Calculated properties

Q: What does PBE give for Mo3Ru5 (Pmm2, no. 25) (+1.5% biaxial strain in the (001) plane)?
A: The electronic density of states near the Fermi level (within about 0.2 eV) is 1.074 states/eV per atom, the energy difference ΔE with respect to the unstrained lattice is 9.399 meV/atom and the average in-plane normal stress (+ tensile, − compressive) is 7.070 GPa.

Q: What does LDA give for NbSnS4 (P2/m) (at 4 GPa)?
A: The electronic density of states near the Fermi level (within about 0.2 eV) is 0.416 states/eV per atom.

Q: What does PBEsol give for N2NbRu (P4/mmm, no. 123) (on the lattice of TaNbN2)?
A: The electronic density of states near the Fermi level (within about 0.2 eV) is 0.607 states/eV per atom and the average vF is 3.778 10⁵ m/s.

Task: estimate the r²SCAN result for Ga2HfNi2Sr (Imm2, no. 44) (at 0.5 GPa).
Answer: electronic density of states near the Fermi level (within about 0.2 eV) 0.635 states/eV per atom

Task: estimate the revPBE result for B2 PdCu (Pm-3m) (at 6 GPa) (remark: doubtful).
Answer: electronic density of states near the Fermi level (within about 0.2 eV) 0.649 states/eV per atom

Task: estimate the PBE result for GaNi5Zn4 (P4/m, no. 83).
Answer: electronic density of states near the Fermi level (within about 0.2 eV) 0.530 states/eV per atom

Task: estimate the PBEsol result for HfNi4Sn (F-43m, no. 216) (+2% biaxial strain in the (001) plane).
Answer: electronic density of states near the Fermi level (within about 0.2 eV) 0.902 states/eV per atom, energy difference ΔE with respect to the unstrained lattice 7.698 meV/atom and average in-plane normal stress (+ tensile, − compressive) 4.651 GPa

Q: What does PBEsol give for HfN2RuZr2 (Amm2, no. 38)?
A: The electronic density of states near the Fermi level (within about 0.2 eV) is 0.672 states/eV per atom.

Task: estimate the PBEsol result for BiO3Ti (P4mm, no. 99).
Answer: electronic density of states near the Fermi level (within about 0.2 eV) 0.502 states/eV per atom

Task: estimate the PBEsol result for FeSn2 (P4/mmm).
Answer: electronic density of states near the Fermi level (within about 0.2 eV) 0.770 states/eV per atom, average vF 2.685 10⁵ m/s, degree of spin polarisation around EF -50.07 % and maximum local spin moment 1.727 μ_B
When FeSn2 (tetragonal, I4/mcm) is measured, the ordered moment is 1.6 μB (for Fe, neutron diffraction).

Task: estimate the r²SCAN result for GdHgTl (P63/mmc, no. 194) (remark: doubtful).
Answer: electronic density of states near the Fermi level (within about 0.2 eV) 0.472 states/eV per atom and degree of spin polarisation around EF 4.28 %

Task: estimate the PBE result for zinc-blende molybdenum mononitride.
Answer: electronic density of states near the Fermi level (within about 0.2 eV) 1.057 states/eV per atom and average vF 3.831 10⁵ m/s